1. Mn5Ge (P-62m): PBEsol minimum optical phonon frequency ω_min at the Γ point (imaginary modes negative) 146.2 1/cm
2. AsBiPt16 (C2/m): PET-OMat-S (machine-learned potential) minimum optical phonon frequency ω_min at the Γ point (imaginary modes negative) -68.00 1/cm